Task: estimate the HSE06 result for WCo2Cu [I4/mmm] (on the lattice of WRh2Cu).
Answer: net magnetization 0.86 μB per atom

Q: What does LDA give for Ga2Al2N3As [P3m1]?
A: The N(E) within ~0.2 eV of EF is 0.137 states/eV per atom.